First-principles data

## B4PN3 in Imm2
DFT-HSE06 results
remark: doubtful: it includes the strain energy of another functional's geometry
energy of mixing from BN and BP in the Fmm2 structure: 309.8 meV/atom

## B2PN in Amm2
rev-vdW-DF2 results
energy of mixing from BN and BP in the Fmm2 structure: 395.1 meV/atom

## B4P3N in Imm2
rev-vdW-DF2 results
remark: doubtful: the cell and its end members may not have kept one structure
energy of mixing from BN and BP in the Fmm2 structure: 172.6 meV/atom